DFT results

r2SCAN+rVV10 run on AlCl3 on the Si(100)-(2×1):Cl surface, one Cl on every dimer atom, intact molecule, surface coverage 0.85 nm^-2 (remark: not checked against measurements) finished: binding energy relative to ½ Al2Cl6 (negative = more stable than ½ Al2Cl6) = 0.24 eV
ωB97M-V//ωB97X-D3(BJ) run on gas-phase dissociation CHF2CF2CH2F⁻ (in loosely held pieces) → CHF2CF2 + CH2F⁻, parent molecule: 1,1,2,2,3-pentafluoropropane (remark: not checked against measurements; the ion is at best metastable) finished: dissociation energy at 0 K = 3.82 eV
rev-vdW-DF2 on r2SCAN+rVV10 geometries run on single Re adatom on freestanding single-layer h-BN with an B-centred tetravacancy (central B and its three neighbours removed) (remark: the same calculation in r2SCAN+rVV10 missed its lab check) finished: most favorable site energy, adatom on the perfect sheet as reference = -3.33 eV
r2SCAN+rVV10 run on polar Pca21 ZrO2 containing 6.25 La atoms per 100 cation sites and 1.56 compensating vacancies per 100 O sites (dopants successively filling adjacent cation sheets normal to [001]), polar–spacer layer exchange pathway, uniform ferroelectric switching in a Zr30La2O63 supercell at zero stress (remark: this method missed its lab check; real films switch at far lower fields) finished: intrinsic E_c from the steepest slope of the path (forward) = 8.4 MV/cm, ideal coercive field from the steepest point of the switching energy profile, backward = 7.8 MV/cm
RPBE//rev-vdW-DF2 run on the reaction H2* → 2 H* on Ru(0001) precovered with 2.5 acac per nm², 1.59 nm² cell, acac: acetylacetonate (remark: the clean surface's cell may differ in width) finished: transition-state energy relative to that on the clean surface, both referenced to the gas phase = -0.20 eV
ωB97M-V without VV10//ωB97X-D3(BJ) run on gaseous SiH(NHMe), name: hydrido(methylamido)silicon (remark: not checked against measurements) finished: rotationally averaged electronic polarisability in the static limit = 8.40 Å3
one-shot HSE06 on r2SCAN+rVV10 orbitals and geometries run on substrate-free ZrO2 film with a thickness of 6 cation layers, cut parallel to the (100) plane of the polar Pca21 crystal, peroxide-type oxygen adsorption on both sides, 1 O per side per 26 Å² cell, polar c-axis (remark: not checked against measurements; it may have no barrier to the lower form; only metastable; the k-mesh can miss a band edge) finished: electron affinity measured from the bulk E_C to the mean of the two surface vacuum levels = 2.82 eV
ωB97M(2)//PBE0-D3(BJ) run on gas-phase reaction Y(OEt)3 + NH3 → Y(NH2)(OEt)2 + EtOH (remark: not checked against measurements; the saddle lies below the separated products; the reactants first form a complex; the barrier from the reactants' complex may be much higher) finished: one-step activation enthalpy at 298 K relative to the separated reactants = -25.9 kJ/mol
PBE0-D3(BJ)//ωB97X-D3(BJ) run on gaseous Ga(NH3), name: amminegallium (remark: not checked against measurements) finished: VIE = 5.02 eV, IE_ad = 5.02 eV, adiabatic electron affinity (optimised anion fragmented but still loosely held together) = 0.15 eV, anion VDE (anion is a weakly bound complex of fragments) = 0.50 eV
HSE06 ΔSCF run on Al2O3-on-silicon system with (001) substrate orientation, O atom (bonded to 1 Si at 1.68 Å and 2 Al at 1.84 to 2.10 Å; 1.8 Å from the defect's centre; 1.2 Å into the amorphous Al2O3 from the interface) at an O vacancy (charge 0; 0.2 Å into the amorphous Al2O3 from the interface) in a stack (remark: atoms' shifts narrowly missed their lab check; one small model of the interface; includes a wider rearrangement of the stack) finished: ΔBE(O 1s) vs. the interior mean of defect-free amorphous Al2O3 = -0.18 eV
r2SCAN run on hydrogen interstitial close to the amorphous SiO2/amorphous InGaZnO4 interface, 6.0 Å inside a-InGaZnO4 from interface 2, coordinated by 1 O (q = +1) or by 1 In and 1 Zn (q = -1), E_F = E_V of a-InGaZnO4, H2 molecule reference (remark: one site in one model; not converged with the cell's size; not checked against measurements) finished: formation energy of the defect with charge q = -1 = 3.09 eV
CCSD(T)//ωB97X-D3(BJ) run on dissociative electron capture by gaseous SnCl2(OH2) to give SnCl(OH2) + Cl⁻ (remark: not checked against measurements) finished: thermochemical threshold E_th(0 K) = 0.63 eV
r2SCAN+rVV10 run on polar o-ZrO2 with 3.12% of the cations replaced by Ca and 1.56% of the O sites left vacant as compensation, biaxially strained (-2%) (001) film, one Zr31CaO63 special quasi-random supercell, monodomain state, direction 1 the long axis and direction 3 the polar axis, with P measured from fluorite (remark: not checked against measurements) finished: elastic constant C11 = 423 GPa, elastic constant C22 = 376 GPa, elastic constant C33 = 399 GPa, elastic constant C23 = 144 GPa, elastic constant C13 = 138 GPa, elastic constant C12 = 195 GPa
ωB97X-D3(BJ) run on gas-phase reaction Ru(C2H5)Cp(CO)2 + cyclo[NHSiH2NHSiH2] → Ru(cyclo[NSiH2NHSiH2])Cp(CO)2 + C2H6, second reactant: a molecular model of a silazane ring of two Si; surface modeled: silicon nitride (remark: a structure keeps a stray imaginary mode) finished: H–N bond length (reacting bond, second reactant) = 1.00 angstrom, BO_Mayer(H–N) of the reacting bond in reactant 2 = 0.96
LAK on r2SCAN geometries run on amorphous InGaZnO4 with a low mass density of 5.24 g cm⁻³, O atom (bonded to 2 In, 1 Ga and 1 Zn; 2.68 Å from the defect) at an O vacancy (charge 0; the missing O was bonded to 2 In and 2 Zn; nearest metals In at 1.7 Å, Zn at 1.9 Å, In at 2.1 Å, Zn at 2.1 Å and Ga at 3.4 Å) (remark: such values missed their lab check; a learned potential made the glass) finished: nuclear quadrupole coupling constant C_Q of ¹⁷O = 2.13 MHz
RPBE-D3//r2SCAN+rVV10 run on CoCp(CO)2 adsorbed on hydroxylated monoclinic HfO2(-111), with 2.3 terminal OH and 2.3 bridging OH per nm², intact molecule, surface coverage 0.76 nm^-2 (remark: not checked against measurements; a bond of the surface opens) finished: adsorption energy E_ads (negative = exothermic) = -0.27 eV